Within DFT (r2SCAN), monoclinic Al1 Ga1 Hf1 Mo1 O8 [Cm, monoclinic] is found to have a me* of 2.01 m0. the orthorhombic B1 Co1 Ni1 (0 1 0) surface [Ima2, orthorhombic] (5.0 Å film) was studied in DFT-PBE, where its magnetization M equals 0.27 μ_B/atom.